Calculated properties

formula & symmetry & method & result \\
\hline
AcAl3(BO3)4 & R32 & r2SCAN shifted to the HSE06 gap & refractive index extrapolated to infinite wavelength 1.73; electronic contribution to the dielectric constant 3.01; optical constant n at 589 nm 1.75; long-wavelength birefringence 0.055; optical birefringence at 589 nm 0.057; V_d 79 \\
CsTl2F7 & Cmmm & r2SCAN shifted to the HSE06 gap & refractive index extrapolated to infinite wavelength 1.62; electronic contribution to the dielectric constant 2.61; optical constant n at 589 nm 1.64; long-wavelength birefringence 0.024; optical birefringence at 589 nm 0.028; V_d 34 \\
CaNiP4O12 & C2/c & r2SCAN+U shifted to the HSE06 gap & refractive index extrapolated to infinite wavelength 1.60; electronic contribution to the dielectric constant 2.56; optical constant n at 589 nm 1.61; long-wavelength birefringence 0.019; optical birefringence at 589 nm 0.020; V_d 76 \\
RbTmHgTe3 & Cmcm & r2SCAN+rVV10 shifted to the HSE06 gap & refractive index extrapolated to infinite wavelength 2.71; electronic contribution to the dielectric constant 7.34; optical constant n at 589 nm 3.06; long-wavelength birefringence 0.268; optical birefringence at 589 nm 0.327; direct absorption onset at α = 1 μm⁻¹ 1.80 eV \\
Mg14MnTiO16 & Pmmm & r2SCAN+U shifted to the HSE06 gap & refractive index extrapolated to infinite wavelength 1.79; electronic contribution to the dielectric constant 3.20; optical constant n at 589 nm 1.83; long-wavelength birefringence 0.036; optical birefringence at 589 nm 0.077; direct absorption onset at α = 1 μm⁻¹ 2.79 eV \\
Cr2Ge2O7 & C2/m & r2SCAN+U shifted to the HSE06 gap & refractive index extrapolated to infinite wavelength 1.93; electronic contribution to the dielectric constant 3.71; optical constant n at 589 nm 1.97; long-wavelength birefringence 0.097; optical birefringence at 589 nm 0.103; V_d 33 \\
ZrSnS4 & Pmn21 & r2SCAN+rVV10 shifted to the HSE06 gap & refractive index extrapolated to infinite wavelength 2.83; electronic contribution to the dielectric constant 7.98; optical constant n at 589 nm 3.33; long-wavelength birefringence 0.398; optical birefringence at 589 nm 0.771; direct absorption onset at α = 1 μm⁻¹ 1.73 eV \\
Tl2Ca2USe6 & C2/m & r2SCAN shifted to the HSE06 gap+SOC & refractive index extrapolated to infinite wavelength 2.60; electronic contribution to the dielectric constant 6.75; optical constant n at 589 nm 3.01; long-wavelength birefringence 0.170; optical birefringence at 589 nm 0.346; direct absorption onset at α = 1 μm⁻¹ 1.95 eV \\